compound & space group & system & method & remark & E$_{surf}$ [J/m2] \\
\hline
RuCu$_{5}$ (100) surface & C2/m & 11.5 Å film & HSE06 & doubtful: it includes the strain energy of another functional's geometry & 1.5 \\
MgPt$_{5}$Ag$_{2}$ (100) surface & I4/mmm & 5.9 Å film & HSE06 & doubtful: it includes the strain energy of another functional's geometry & 1.6 \\
In3Ga2P5 & Imm2 & (010) surface, 10.1 Å film & HSE06 & - & 0.7 \\
Rh$_{5}$Si$_{3}$ (010) surface & Pbam & 10.1 Å film & WC & doubtful: it includes the strain energy of another functional's geometry & 2.2 \\
NbNiAs & Pnma & (100) surface, 6.2 Å film & PBEsol & - & 2.5 \\
NbV$_{4}$W$_{5}$ (110) surface & P4/mmm & 8.7 Å film & vdW-DF2 & doubtful: it includes the strain energy of another functional's geometry & 2.3 \\
MoRhCo$_{2}$ (11$\bar{2}$0) surface & P3m1 & 4.0 Å film & HSE06 & doubtful: it includes the strain energy of another functional's geometry & 2.2 \\
ZrHgS$_{2}$ (100) surface & C2/c & 15.5 Å film & LDA & doubtful: it includes the strain energy of another functional's geometry & 0.3 \\
CoPtNi$_{3}$ (11$\bar{2}$0) surface & R3m & 7.7 Å film & r2SCAN & doubtful: it includes the strain energy of another functional's geometry & 2.1 \\
RbCaCl3 & I4/mcm & (100) surface, 3.7 Å film & PBEsol & - & 0.3 \\
MgRhCuSn (110) surface & F$\bar{4}$3m & 11.1 Å film & HSE06 & doubtful: it includes the strain energy of another functional's geometry & 1.0 \\
LaN$_{2}$ (010) surface & C2/c & 8.2 Å film & MACE-MPA-0 (machine-learned potential) & - & 0.8 \\
TiTa (100) surface & P4/nmm & 4.9 Å film & r2SCAN & - & 2.1 \\
Sc2AsTe & P63/mmc & (11-20) surface, 3.9 Å film & HSE06 & doubtful: it includes the strain energy of another functional's geometry & 0.8 \\
Pt$_{4}$Ag (101) surface & I4/m & 9.9 Å film & r2SCAN+rVV10 & - & 2.4 \\
Ti$_{3}$ZnAl$_{2}$ (110) surface & P4/mmm & 7.9 Å film & HSE06 & doubtful: it includes the strain energy of another functional's geometry & 1.9 \\
AuCu3-type YbSn$_{3}$ (111) surface & - & 5.3 Å film & r2SCAN+D3(BJ) & doubtful: it includes the strain energy of another functional's geometry & 0.7 \\
MgSc$_{6}$Cu$_{5}$ (010) surface & Cmmm & 20.8 Å film & MACE-MPA-0 (machine-learned potential) & - & 1.2 \\
CaTi$_{2}$WO$_{8}$ (100) surface & C2/m & 7.0 Å film & HISS & doubtful: it includes the strain energy of another functional's geometry & 0.4 \\
MgCu$_{6}$Zn$_{6}$ (10$\bar{1}$1) surface & P6/mmm & 11.4 Å film & HSE06 & doubtful: it includes the strain energy of another functional's geometry & 1.2 \\
LaIrAl$_{3}$ (100) surface & I4mm & 4.3 Å film & BLYP & doubtful: it includes the strain energy of another functional's geometry & 0.9 \\
InAl8 & I4/mmm & (001) surface, 6.0 Å film & HSE06 & doubtful: it includes the strain energy of another functional's geometry & 0.9 \\
Ru2IrSi3 & P4/mmm & (101) surface, 5.6 Å film & mBEEF & doubtful: it includes the strain energy of another functional's geometry & 2.0 \\
Zr$_{2}$Ni$_{2}$GaSb (110) surface & I$\bar{4}$2d & 8.4 Å film & r2SCAN+rVV10 & - & 2.2 \\